First-principles data

| Compound | Case | Method | Remark | IR intensity per cell from the dynamic dipole normal to the surface [km/mol] |
|---|---|---|---|---|
| hydroxylated α-cristobalite SiO₂(101) (single silanols, 4.9 OH/nm²) | band of the Hf-Cl stretch of Cl bonded to Hf (2 modes per cell) at the reacting site after the step O-HfCl3* + H2Se → O-HfCl2(SeH)* + HCl (earlier: HfCl4 binds at O-H and loses Cl as HCl), slab model with a cell area of 1.6 nm² | r2SCAN+rVV10 | not checked against measurements; the product may have lower forms; less sure, as it couples to atoms that were held | 28 |